Calculated properties

Task: estimate the HISS result for tin substituting for indium together with added fluorine near the amorphous HfO2/amorphous In2O3 interface (in the amorphous In2O3, 3.0 Å away from interface 1) (remark: one site in one model; a metastable level in HSE06; the glass itself may hold the carrier; involves a charge at which the stack's own anions bond to each other; the same calculation in HSE06 missed its lab check).
Answer: thermodynamic transition level ε(+2/+1) relative to the valence band maximum of amorphous In2O3 1.98 eV